1. Pb2ZrTiO6 in P4mm, neutral Li interstitial, 30-atom cell, from the pure elements: MACE-MPA-0+D3(BJ) (machine-learned potential) formation enthalpy -0.50 eV
2. Zr2TiIn in P4/mmm, neutral Zr vacancy, 32-atom cell, from the pure elements: SevenNet-0 (machine-learned potential) formation enthalpy 1.97 eV